Simulation summary

Crystal	Symmetry	Case	Functional	Remark	Result	lab value
free pair of neutral strontium and lead atoms	-	most stable electronic state found, E = 0 for the dissociated atoms	scalar-relativistic LDA	not checked against measurements; lacks spin-orbit coupling, which matters here	interaction potential at an internuclear distance of 1.8 Å 12.96 eV; interaction potential at an internuclear distance of 2 Å 5.911 eV; interaction potential at an internuclear distance of 2.2 Å 2.413 eV; interaction potential at an internuclear distance of 2.4 Å 0.480 eV; interaction potential at an internuclear distance of 2.6 Å -0.805 eV; interaction potential at an internuclear distance of 2.8 Å -1.424 eV	-
ZrO₂ (T phase, P42/nmc symmetry)	-	lattice-matched to the polar phase's (001) plane under -1% biaxial strain, in its own preferred orientation by energy	LDA	not checked against measurements	average high-frequency dielectric constant ε∞ 5.58	-
gas-phase reaction Ni(MeCp)2 + HF → Ni(MeCp)F + MeCpH	-	-	CCSD(T)//PBE0-D3(BJ)	not checked against measurements; the program warned about an electronic state	reaction enthalpy at 298 K 91.7 kJ mol⁻¹	-
a Si dangling bond (backed by two Si and one O) near the interface of HfSiO4 on Si(001)	-	0.6 Å into the Si from interface 2, the lower (001) face of Si against HfSiO4	HSE06	one site in one model; one charge is only metastable; a nearby site is lower; a lower state of another sort isn't counted; this method failed its lab check	E(0/-1) − EV, with EV of Si 1.14 eV; depth of the (0/-1) transition level below the Si conduction band edge -0.02 eV; defect level (0/-1) above EV of a-HfSiO₄ 4.47 eV; E_CBM(a-HfSiO₄) − ε(0/-1) 1.43 eV	-
bare Mo(110) slab	-	reaction HfCl4 → HfCl3* + Cl* at a full inhibitor layer of aniline (bound by aniline → C6H6N* + ½ H2; 2.6 per nm²), less one molecule per cell,, supercell area of 1.54 nm²	r2SCAN+rVV10	-	reacting Hf-Cl distance at the transition state 3.53 Å; reacting Hf-Mo distance at the transition state 3.40 Å; reacting Cl-Mo distance at the transition state 2.57 Å	-
monoclinic molybdenum dioxide	-	-	RPBE//rev-vdW-DF2	not checked against measurements	formation energy per atom -1.7 eV/atom	formation enthalpy -586 kJ/mol, or -2.02 eV/atom (monoclinic, 298 K)
amorphous In-Ga-Zn-O (In:Ga:Zn = 1:3:2)	-	O atom (bonded to 2 In and 1 Ga; 3.43 Å from the defect) at an O vacancy holding two H (charge +2; as one H on metal and a hydroxyl; the missing O was bonded to 2 Ga and 1 Zn; nearest metals Ga at 1.7 Å, Zn at 1.9 Å, Ga at 2.5 Å, Ga at 3.1 Å and In at 3.5 Å)	LAK on r2SCAN geometries	such values missed their lab check; a learned potential made the glass	¹⁷O quadrupole coupling C_Q (eQV_zz/h) 4.91 MHz	-
Ga_Hf near the a-HfO₂/a-InGaZn₄O₇ interface	-	3.8 Å deep in the a-HfO₂ layer measured from interface 1, bonded to 7 O	HSE06	one site in one model; its depth differs with its charge	total spin magnetic moment (q = +1) 0.00 μ_B; d_min of the Ga atom (bond to O, q = +1) 1.81 Å; intrinsic atomic orbital (IAO) partial charge of Ga in charge state +1 1.06 e	-
gas-phase dissociative ionization e⁻ + BF3(NCMe) → BF2(NCMe) + F⁺ + 2 e⁻	-	NCMe: acetonitrile	ωB97M-V//ωB97X-D3(BJ)	not checked against measurements	thermodynamic energy threshold E_thr at 0 K 23.32 eV	-
Si(100)-(2×1) slab with one OH at the same end of every dimer in a row and one H at the opposite end	-	O atom (in a molecule with no bond to the surface; bonded to H and C; donating an H bond to O) of intact adsorbed HCOOH, surface coverage 0.85 nm⁻²	r2SCAN ΔSCF on r2SCAN+rVV10 geometries	not checked against measurements; at best metastable, as a reacted form is lower; less sure, as electrons probably drifted into a level that the hole pulls down	O 1s binding energy shift relative to O bonded to H and C in gas-phase HCOOH -2.42 eV; final-state (screening) part of the O 1s shift (relative to O bonded to H and C in gaseous HCOOH) -1.97 eV	-
[SiO(C₂H₅O₂)(OH)₂]- in aqueous media	-	tetrahedral, singlet, ligand bound by 1 alcohol O, protonated at alcohol O; ligand, in any protonation state: ethylene glycol	ωB97M-V/SMD//B3LYP-D4 with no outer waters	-	Wiberg bond order from Si to the ligand's alcohol O 0.66; Wiberg bond index (WBI) of the Si–oxo bond 1.03; lowest Si–OH WBI 0.68; maximum silicon–hydroxide bond order (Wiberg) 0.69	-
dissociation of CrOF₃ into CrF₃ and O in the gas phase	-	-	PBE0-D3(BJ)//ωB97X-D3(BJ)	not checked against measurements	D_0 3.48 eV	-
layered hexagonal GaN alloyed with Sc (41.7% of the cation sublattice), flat layers imposed	-	wz (0001) in-plane lattice, ε∥ = +3%, 1 SQS, Ga₂₈Sc₂₀N₄₈	LDA	not checked against measurements	a 3.402 Å; unit-cell edge c 4.538 Å	-
aqueous half-reaction [PtCl3(OH)(H2O)2] + 2 e⁻ ⇌ [PtCl3(OH)]²⁻ + 2 H2O	-	-	LC-ωPBE-D3(BJ)/SMD//B3LYP-D4 with no outer waters and a literature proton hydration energy	the same calculation in ωB97M-V/SMD missed its lab check; the method's mean absolute error on like measurements is 0.44 V	standard reduction potential vs. SHE 0.86 V	-
180° domain wall on the (010) plane of Pca2_1 HfO₂	-	half-unit-cell shift of the polar layers, tetragonal pattern preserved, +1% biaxial strain transverse to the polar axis	r2SCAN+rVV10	-	mean bond length dav of Hf away from the domain wall 2.153 Å; ⟨d(Hf)⟩ at the DW 2.189 Å; Hf mean bond length (moving domain wall, transition state) 2.136 Å	-
the gas-phase reaction ZnH2 + H2S → ZnH(SH) + H2	-	-	PBE0-D3(BJ)	-	magnitude of the imaginary frequency at the transition state 1099 cm-1; transition-state S-H bond length (bond being broken) 1.651 Å; transition-state Zn-H bond length (bond being broken) 1.696 Å; d(H-H) of the forming bond in the transition state 1.104 Å; Zn-S distance of the forming bond at the TS 2.481 Å	-
the reaction SiH3Cl* → SiH2Cl* + H* on Si-terminated C54-TiSi2(111) precovered with 10.3 Cl per nm²	-	1.36 nm² cell	rev-vdW-DF2	not checked against measurements; the surface itself rearranges; the layer rearranges into a lower form than its reference; an adsorbed state may be short-lived; the layer has a lower arrangement that the search missed; may include a further rebuilding of the surface	reaction energy E_rxn, non-interacting separate adsorbates -0.23 eV	-
third transition state in the aqueous cleavage of the Si-O bond of SiF3-OSi(NH2)3 (a cluster model of silicon oxynitride) by water (helped by H3PO4)	-	3 further explicit waters, etchant at 1 mol/L, associative path; at this point: H transfer	B3LYP-D4/C-PCM	-	Si–O(leaving group) distance 1.769 Å; imaginary frequency (absolute value) 528 cm-1	-
amorphous In-Ga-Zn-O (In:Ga:Zn = 5:1:6)	-	Zn atom (bonded to 4 O; 3.33 Å from the defect) at interstitial H (charge -1; as H on metal; nearest metals Zn at 1.7 Å, Zn at 1.7 Å, Zn at 1.8 Å, In at 2.9 Å and Zn at 3.3 Å)	HSE06 on r2SCAN geometries	such values missed their lab check; a learned potential made the glass; usually not the lowest form at this charge; includes a lasting rearrangement of the glass; the sign means little, as η is near 1	QCC C_Q for Zn-67 17.8 MHz	-
amorphous silicon oxycarbide with 9% C and no H (modelled as Si42C10O64)	-	one Ne atom, at one cell's bottleneck, in a ring of 10 Si, 1 C and 9 O atoms, centred 2.34 Å from the nearest atom of the undisturbed glass, closest contact Ne to O 2.43 Å, at the transition state	r2SCAN+rVV10	the glass is a bond-switching model	guest harm. vib. freq. (highest, glass fixed) 260 cm-1; 2nd highest harmonic frequency from the guest-only partial Hessian 100 cm-1	-
splitting of chemisorbed or physisorbed Al(CH₃)₂Cl₂ into Al(CH₃)Cl₂* + CH₃* on aluminum-terminated θ-CuAl₂(001)	-	-	harmonic transition-state theory on optB88-vdW//rev-vdW-DF2	the same calculation in rev-vdW-DF2 missed its lab check on barriers	log10 k_fwd (s⁻¹) at 200 °C 5.0; log10 k_fwd (s⁻¹) at 300 °C 6.2; log10 k_fwd (s⁻¹) at 400 °C 7.0; 300 °C reverse rate constant per site at unit coverages, log10(k/s⁻¹) 4.2	-
Cu (copper)	Fm3̄m, cubic	free-standing 0.72 nm thick (100) film, slab of 4 atomic layers, ordered O adlayer (7.8 atoms/nm²) on the top surface	r2SCAN	-	vertical distance of oxygen above the slab's uppermost atom 0.69 Å; smallest O adatom–Cu nearest-neighbour separation 1.92 Å	-
heavily tellurium-doped 3C-SiC (F-43m, doping concentration 3.0×10²¹ cm⁻³, 6.25% Si-site substitution)	-	periodic dopants in the neutral charge state, lattice vectors of the r2SCAN-relaxed undoped host, spin-orbit effects omitted	LAK on r2SCAN geometries	not checked against measurements; the Fermi level is uncertain	Fermi energy measured from the bottom of the conduction band 1.312 eV	-
gas-phase reaction HfCp2Me2 + HF → HfCpMe2F + CpH	-	-	ωB97M-V//PBE0-D3(BJ)	not checked against measurements; the barrier from the reactants' complex may be much higher	one-step activation enthalpy at 298 K relative to the separated reactants 62.7 kJ mol⁻¹; activation Gibbs energy ΔG‡ at 298 K and 1 bar for a single step, with separated reactants as the zero of energy 102 kJ mol⁻¹; activation Gibbs energy ΔG‡ at 500 K and 1 bar for a single step, with separated reactants as the zero of energy 130 kJ mol⁻¹; activation Gibbs energy ΔG‡ at 700 K and 1 bar for a single step, with separated reactants as the zero of energy 158 kJ mol⁻¹	-
Rh (rhodium)	Fm3̄m, cubic	(11 -1 1) surface, stepped surface with (100) terraces, unreconstructed	PBEsol	not checked against measurements	surface energy 2.9 J/m2	-
BaCuSb	P63/mmc	r2SCAN structure	LAK	without dispersion, so weakly bound layers or chains may lie too far apart; its Fermi surface is small, so slight doping could change this greatly; it has a gap, or nearly one, in some functional, so may be no metal	ρ₀λ product along a (constant mean free path approximation) 390 ×10⁻¹⁶ Ω m²; ρλ along the c axis at constant λ 860 ×10⁻¹⁶ Ω m²; resistivity times electron mean free path (same λ for all states, from the directional mean of the conductivity) 477 ×10⁻¹⁶ Ω m²	-
Al(CH₃CH(CH₂)CH₃)F* → Al(CH₃CH(CH₂)CH₃)* + F* on the Al/Rh-terminated RhAl(110) surface	-	-	RPBE//rev-vdW-DF2	this method puts whole depositions too far uphill	reaction energy E_rxn, non-interacting separate adsorbates 0.54 eV	-
gaseous IrCp(N2)	-	name: (cyclopentadienyl)(dinitrogen)iridium	ωB97X-D3(BJ)	-	zero-point vibrational energy 2.520 eV	-
gaseous MoCl2Br2	-	name: dibromodichloromolybdenum	ωB97M-V//ωB97X-D3(BJ)	-	Mo 4d weight in the excess-electron MO of the relaxed anion 62 %; Br 4p weight in the excess-electron MO of the relaxed anion 27 %; Cl 3p weight in the excess-electron MO of the relaxed anion 7 %; root-mean-square radius of the excess electron's orbital at the optimized anion geometry 1.9 Å	-
LuB4	P4/mbm	r2SCAN structure	PBEsol	-	ρ₀λ product along a (constant mean free path approximation) 41.0 ×10⁻¹⁶ Ω m²; ρλ along the c axis at constant λ 18.2 ×10⁻¹⁶ Ω m²; resistivity times electron mean free path (same λ for all states, from the directional mean of the conductivity) 28.9 ×10⁻¹⁶ Ω m²	-
amorphous In-Ga-Zn-O (In:Ga:Zn = 1:1:2)	-	O atom (bonded to 1 In and 3 Zn at 1.94 to 2.10 Å), sample 1, generated by quenching, no defect introduced	LAK on r2SCAN geometries	such values missed their lab check; a learned potential made the glass	¹⁷O quadrupole coupling C_Q (eQV_zz/h) 1.60 MHz	-
gaseous Ru(C6H6)(chd)⁺	-	doublet, cation of: (benzene)(1,3-cyclohexadiene)ruthenium	ωB97X-D3(BJ)	-	Ru partial atomic charge (Hirshfeld) 0.41 e; Hirshfeld charge on the benzene ligand 0.38 e; Hirshfeld charge on the 1,3-cyclohexadiene ligand 0.21 e; Hirshfeld spin population ρ_spin(Ru) 0.65; Hirshfeld spin population on the benzene ligand 0.10; Hirshfeld spin population on the 1,3-cyclohexadiene ligand 0.25	-